[r²SCAN+rVV10] rock-salt HgTe: plasma frequency = 6.45 eV, rms Fermi velocity = 8.78 ×10⁵ m/s, resistivity times mean free path = 11.2 ×10⁻¹⁶ Ω m²